DFT results

Crystal & Symmetry & Method & Result \\
\hline
Ag2ScAlTe4 & #82 & r2SCAN+rVV10 & electrons per atom (filled shells, Ag 4d) 9.9; band centre from the valence band top (filled shells, Ag 4d) -3.32 eV; electrons per atom (filled shells, Sc 3d) 1.6; band centre from the valence band top (filled shells, Sc 3d) -1.46 eV; electrons per atom (filled shells, Al 3p) 1.8; electrons per atom (filled shells, Te 5s) 1.7 \\
La2Pt5Ge & #8 & r2SCAN & states at the Fermi level 0.40 per eV per atom \\
Ti5MoRh4 & #123 & r2SCAN & permittivity at 633 nm (ε1) 0.81; permittivity at 633 nm (ε2) 22 \\
C14H20O3 & #2 & r2SCAN+rVV10 & electrons per atom (filled shells, C 2p) 2.8; band centre from the valence band top (filled shells, C 2p) -4.46 eV; electrons per atom (filled shells, H 1s) 0.7; band centre from the valence band top (filled shells, H 1s) -4.75 eV; electrons per atom (filled shells, O 2p) 4.5; band centre from the valence band top (filled shells, O 2p) -3.60 eV \\